First-principles data

* TiTaN2 in I4_1/amd, chromium substituting for tantalum (Cr_Ta), chemically ordered alloy: r2SCAN (remark: not checked against measurements) Cr impurity formation energy, referenced to bulk Cr and bulk Ta 0.73 eV